Simulation summary

Compound	Space group	Case	Method	Remark	E_vac − E_CBM [eV]
MgLu2TiO6(010)	P2_1/c, monoclinic	slab thickness = 11.1 Å	GGA-PBEsol	-	3.03
BaPdS2(110)	Cmcm, orthorhombic	slab thickness = 17.0 Å	HSE06	-	2.65
SrO2	-	(100) surface slab, thickness t ≈ 10 Å	rMS-RPBEl	-	1.03
SrAuP(11-20)	P-6m2, hexagonal	slab thickness = 4.3 Å	HSE06	-	2.53
K2VCl3F(010)	Immm, orthorhombic	slab thickness = 9.8 Å	HSE12s	not the ground state	1.30
TlNO2(10-10)	P3_121, trigonal	slab thickness = 11.1 Å	HSE12s	-	2.80
SrS	-	(001) surface slab, thickness of about 15 Å, with substitution of the outermost Sr by Pb	HSEsol	-	3.18
ordered BeHg0.5Zn0.5Te2(11-20)	P3m1, trigonal	slab thickness = 4.2 Å	HISS	-	2.86
RhBr3	C2/m, monoclinic	atomically thin sheet, N = 2 layers	HISS	-	4.22
In2GaP2As(010)	Cm, monoclinic	slab thickness = 4.1 Å	SCAN+rVV10	-	3.57
YMoO3(100)	Pnma, orthorhombic	slab thickness = 8.8 Å	r²SCAN	not the ground state	3.00
ordered Rb0.2Na0.8I(010)	C2/m, monoclinic	slab thickness = 4.6 Å	GGA-PBEsol	-	2.06